Simulation summary

With MACE-MPA-0 (machine-learned potential), we obtain for the Fe-Co-In compound Fe5Co6In in No. 71 ((001) plane strained biaxially by +0.8%) an average volume per atom of 12.4 Å³ per atom. Calculations on the Hf-Cr-In compound Hf3Cr2In3 in No. 71 (magnetic ordering: ferromagnetic) with hybrid DFT (HSE06) yield a calculated bandgap energy of 0.00 eV. With SevenNet-0+D3(BJ) (machine-learned potential), we obtain for Ag2InAsSe4 in I-4 an average volume per atom of 27.3 Å³ per atom. With PET-OMat-S (machine-learned potential), we obtain for Ir5Pd in P4/mmm (remark: without LO-TO splitting) a highest-frequency Γ mode without LO–TO splitting of 191 cm⁻¹.